DFT-r2SCAN run on a Ga dangling bond (backed by three N) near the interface of Al2O3 on Al0.25Ga0.75N(0001), 0.9 Å into the Al0.25Ga0.75N from interface 1, the Ga face, (0001), of Al0.25Ga0.75N against Al2O3, total charge +1, reaction: Ga-H + H on an anion → bare Ga + H2 (remark: one path at one site in one model; not checked against measurements) finished: reactant-state energy relative to the separated neutral dangling bond, H2 gas molecule and hole at the top of the Al0.25Ga0.75N valence band = -1.94 eV, energy of the transition structure minus the summed energies of a lone neutral dangling bond, a gas-phase H2 molecule and a hole at the Al0.25Ga0.75N VB maximum = -1.87 eV, E_final − [E(isolated DB⁰) + E(H2, gas) + E(h⁺ at Al0.25Ga0.75N VBM)] = -2.07 eV
HISS run on dangling bond on an N atom bonded to two Al and one Ga, near SiO2/polar-Al0.25Ga0.75N interfaces, 0.8 Å into the Al0.25Ga0.75N from interface 2, the N face, (000-1), of Al0.25Ga0.75N against SiO2, total charge +1, reaction: N-H + H on an anion → bare N + H2 (remark: one path at one site in one model; not checked against measurements) finished: reactant-state energy relative to the separated neutral dangling bond, H2 gas molecule and hole at the top of the Al0.25Ga0.75N valence band = -5.51 eV